Calculations on YAlO3 (yttrium orthoaluminate) in Pnma, #62 (-1.6% isotropic strain within the (001) plane) with r²SCAN yield a longest Y–neighbour distance in the first coordination sphere of 2.564 Å and an εzz (z normal to the (001) plane) of 1.143 %.